Formula & Space group & Functional & Result \\
\hline
Ge$_{3}$Ni$_{2}$Ru & P4/mmm, #123 & r²SCAN & density 9.309 g/cm³; mean distance to the nearest neighbour 2.542 Å; lattice constant a 3.010 Å; lattice constant c 8.588 Å; mean distance from the Ge site to its 14 nearest neighbours 2.735 Å \\
GeNbTi & P4/nmm, #129 & r²SCAN & density 7.228 g/cm³; mean distance to the nearest neighbour 2.647 Å; lattice constant a 3.648 Å; lattice constant c 7.367 Å; shortest distance from Nb to another atom 2.694 Å \\
IrPt$_{2}$ & P$\bar{3}$m1, #164 & PBEsol & density 21.92 g/cm³; mean distance to the nearest neighbour 2.719 Å; lattice constant a 2.758 Å; lattice constant c 6.694 Å; mean distance from the Ir site to its 12 nearest neighbours 2.739 Å \\
GeTaTi & I4/mmm, #139 & r²SCAN & density 9.803 g/cm³; mean distance to the nearest neighbour 2.636 Å; lattice constant a 3.794 Å; lattice constant c 14.19 Å; mean distance from the Ta site to its 8 nearest neighbours 2.729 Å \\
BaBi$_{2}$Na$_{2}$Sr & P$\bar{4}$m2, #115 & HSE06 & density 4.646 g/cm³; mean distance to the nearest neighbour 3.405 Å; lattice constant a 5.584 Å; lattice constant c 7.896 Å; mean distance from the Bi site to its 8 nearest neighbours 3.420 Å \\
As$_{3}$BGaY & C222$_{1}$, #20 & HSE06 & density 4.932 g/cm³; mean distance to the nearest neighbour 2.379 Å; lattice constant a 5.521 Å; lattice constant b 18.87 Å; lattice constant c 5.095 Å; mean distance from B to its 4 nearest neighbours 2.190 Å \\
Pb$_{4}$S$_{2}$SeSn$_{2}$Te$_{3}$ & C2, #5 & r²SCAN & density 7.154 g/cm³; mean distance to the nearest neighbour 2.968 Å; lattice constant a 7.636 Å; lattice constant b 13.46 Å; lattice constant c 7.645 Å; β of the conventional cell 109.9 ° \\
Hf$_{3}$MgN & Pm$\bar{3}$m, #221 & r²SCAN & density 10.87 g/cm³; mean distance to the nearest neighbour 2.405 Å; lattice constant a 4.442 Å; mean distance from the Hf site to its 2 nearest neighbours 2.221 Å \\